Simulation summary

## gas-phase reaction Zn(iPr)2 + H2O → Zn(iPr)(OH) + C3H8
transition-state theory on CCSD(T)//PBE0-D3(BJ) results
remark: not checked against measurements; the barrier from the reactants' complex may be much higher
lg(k′/s⁻¹) at 200 °C and 100 Pa coreactant partial pressure, pseudo-first-order: -6.0
lg(k′/s⁻¹) at 300 °C and 100 Pa coreactant partial pressure, pseudo-first-order: -4.5
lg(k′/s⁻¹) at 400 °C and 100 Pa coreactant partial pressure, pseudo-first-order: -3.5

## gas-phase reaction MgEt2 + NH3 → MgEt(NH2) + C2H6
transition-state theory on ωB97M-V//PBE0-D3(BJ) results
remark: not checked against measurements; the barrier from the reactants' complex may be much higher
lg(k′/s⁻¹) at 200 °C and 100 Pa coreactant partial pressure, pseudo-first-order: 1.5
lg(k′/s⁻¹) at 300 °C and 100 Pa coreactant partial pressure, pseudo-first-order: 1.7
lg(k′/s⁻¹) at 400 °C and 100 Pa coreactant partial pressure, pseudo-first-order: 1.9

## gas-phase reaction CrO2Cl2 + NH3 → CrO2Cl(NH2) + HCl
transition-state theory on PBE0-D3(BJ) results
remark: not checked against measurements; the barrier from the reactants' complex may be much higher
lg(k′/s⁻¹) at 200 °C and 100 Pa coreactant partial pressure, pseudo-first-order: -4.7
lg(k′/s⁻¹) at 300 °C and 100 Pa coreactant partial pressure, pseudo-first-order: -3.3
lg(k′/s⁻¹) at 400 °C and 100 Pa coreactant partial pressure, pseudo-first-order: -2.4

## the gas-phase reaction Ti(NMe2)4 + H2O → Ti(NMe2)3(OH) + HNMe2
transition-state theory on CCSD(T)//PBE0-D3(BJ) results
remark: not checked against measurements; the barrier from the reactants' complex may be much higher
lg(k′/s⁻¹) at 200 °C and 100 Pa coreactant partial pressure, pseudo-first-order: 1.4
lg(k′/s⁻¹) at 300 °C and 100 Pa coreactant partial pressure, pseudo-first-order: 1.6
lg(k′/s⁻¹) at 400 °C and 100 Pa coreactant partial pressure, pseudo-first-order: 1.7

## the gas-phase reaction ZnF2 + NH3 → ZnF(NH2) + HF
transition-state theory on ωB97M(2)//PBE0-D3(BJ) results
remark: not checked against measurements; the saddle lies below the separated products; the reactants first form a complex; the barrier from the reactants' complex may be much higher
lg(k′/s⁻¹) at 200 °C and 100 Pa coreactant partial pressure, pseudo-first-order: 3.6
lg(k′/s⁻¹) at 300 °C and 100 Pa coreactant partial pressure, pseudo-first-order: 4.1
lg(k′/s⁻¹) at 400 °C and 100 Pa coreactant partial pressure, pseudo-first-order: 4.0

## gas-phase reaction Ru(iPr-amd)3 + H2O → Ru(OH)(iPr-amd)2 + HiPr-amd, iPr-amd: N,N'-diisopropylacetamidinato
transition-state theory on ωB97M(2)//PBE0-D3(BJ) results
remark: not checked against measurements; the saddle lies below the separated products; the barrier from the reactants' complex may be much higher
lg(k′/s⁻¹) at 200 °C and 100 Pa coreactant partial pressure, pseudo-first-order: -6.1
lg(k′/s⁻¹) at 300 °C and 100 Pa coreactant partial pressure, pseudo-first-order: -4.7
lg(k′/s⁻¹) at 400 °C and 100 Pa coreactant partial pressure, pseudo-first-order: -3.7

## gas-phase reaction Ga(OtBu)3 + HF → GaF(OtBu)2 + tBuOH
transition-state theory on ωB97M(2)//ωB97M-V results
remark: not checked against measurements; the saddle lies below the separated products; the reactants first form a complex; the barrier from the reactants' complex may be much higher
lg(k′/s⁻¹) at 400 °C and 100 Pa coreactant partial pressure, pseudo-first-order: 6.3

## gas-phase reaction SiF4 + H2O → SiF3(OH) + HF
transition-state theory on PBE0-D3(BJ) results
remark: not checked against measurements; the barrier from the reactants' complex may be much higher
lg(k′/s⁻¹) at 200 °C and 100 Pa coreactant partial pressure, pseudo-first-order: -6.9
lg(k′/s⁻¹) at 300 °C and 100 Pa coreactant partial pressure, pseudo-first-order: -5.1
lg(k′/s⁻¹) at 400 °C and 100 Pa coreactant partial pressure, pseudo-first-order: -3.8

## gas-phase reaction Ga(NEtMe)3 + HF → GaF(NEtMe)2 + HNEtMe
transition-state theory on PBE0-D3(BJ) results
remark: not checked against measurements; the reactants first form a complex; the barrier from the reactants' complex may be much higher; at the collision or kT/h limit
lg(k′/s⁻¹) at 200 °C and 100 Pa coreactant partial pressure, pseudo-first-order: 6.9

## gas-phase reaction InEt3 + H2S → InEt2(SH) + C2H6
transition-state theory on PBE0-D3(BJ) results
remark: not checked against measurements; the barrier from the reactants' complex may be much higher
lg(k′/s⁻¹) at 200 °C and 100 Pa coreactant partial pressure, pseudo-first-order: 0.1
lg(k′/s⁻¹) at 300 °C and 100 Pa coreactant partial pressure, pseudo-first-order: 0.5
lg(k′/s⁻¹) at 400 °C and 100 Pa coreactant partial pressure, pseudo-first-order: 0.7

## gas-phase reaction Mg(EtCp)2 + NH3 → Mg(EtCp)(NH2) + EtCpH
transition-state theory on PBE0-D3(BJ) results
remark: not checked against measurements; the saddle lies below the separated products; the barrier from the reactants' complex may be much higher
lg(k′/s⁻¹) at 200 °C and 100 Pa coreactant partial pressure, pseudo-first-order: -4.7
lg(k′/s⁻¹) at 300 °C and 100 Pa coreactant partial pressure, pseudo-first-order: -3.4
lg(k′/s⁻¹) at 400 °C and 100 Pa coreactant partial pressure, pseudo-first-order: -2.4

## gas-phase reaction Sn(dmap)2 + H2O → Sn(OH)(dmap) + Hdmap, dmap: 1-dimethylamino-2-propoxo
transition-state theory on CCSD(T)//PBE0-D3(BJ) results
remark: not checked against measurements; the saddle lies below the separated products; the barrier from the reactants' complex may be much higher
lg(k′/s⁻¹) at 200 °C and 100 Pa coreactant partial pressure, pseudo-first-order: -2.3
lg(k′/s⁻¹) at 300 °C and 100 Pa coreactant partial pressure, pseudo-first-order: -1.6
lg(k′/s⁻¹) at 400 °C and 100 Pa coreactant partial pressure, pseudo-first-order: -1.0

## the gas-phase reaction Co(acac)(cod) + H2 → CoH(cod) + Hacac, acac: acetylacetonato, cod: 1,5-cyclooctadiene
transition-state theory on ωB97M-V//PBE0-D3(BJ) results
remark: not checked against measurements; the saddle lies below the separated products; a ground state's spin is unsure; oxidative addition wasn't searched
lg(k′/s⁻¹) at 200 °C and 100 Pa coreactant partial pressure, pseudo-first-order: -8.8
lg(k′/s⁻¹) at 300 °C and 100 Pa coreactant partial pressure, pseudo-first-order: -6.6
lg(k′/s⁻¹) at 400 °C and 100 Pa coreactant partial pressure, pseudo-first-order: -5.1

## gas-phase reaction SiHMe(OEt)2 + H2O → SiMe(OH)(OEt)2 + H2
transition-state theory on ωB97M-V//PBE0-D3(BJ) results
remark: not checked against measurements; the barrier from the reactants' complex may be much higher
lg(k′/s⁻¹) at 200 °C and 100 Pa coreactant partial pressure, pseudo-first-order: -12.7
lg(k′/s⁻¹) at 300 °C and 100 Pa coreactant partial pressure, pseudo-first-order: -10.2
lg(k′/s⁻¹) at 400 °C and 100 Pa coreactant partial pressure, pseudo-first-order: -8.4

## gas-phase reaction Hf(MeCp)2Me(OMe) + HF → Hf(MeCp)2F(OMe) + CH4
transition-state theory on ωB97M(2)//PBE0-D3(BJ) results
remark: not checked against measurements; the barrier from the reactants' complex may be much higher
lg(k′/s⁻¹) at 200 °C and 100 Pa coreactant partial pressure, pseudo-first-order: 0.8
lg(k′/s⁻¹) at 300 °C and 100 Pa coreactant partial pressure, pseudo-first-order: 1.1
lg(k′/s⁻¹) at 400 °C and 100 Pa coreactant partial pressure, pseudo-first-order: 1.3

## gas-phase reaction SnCp2 + H2O → SnCp(OH) + CpH
transition-state theory on CCSD(T)//PBE0-D3(BJ) results
remark: not checked against measurements; the barrier from the reactants' complex may be much higher
lg(k′/s⁻¹) at 200 °C and 100 Pa coreactant partial pressure, pseudo-first-order: -3.6
lg(k′/s⁻¹) at 300 °C and 100 Pa coreactant partial pressure, pseudo-first-order: -2.5
lg(k′/s⁻¹) at 400 °C and 100 Pa coreactant partial pressure, pseudo-first-order: -1.7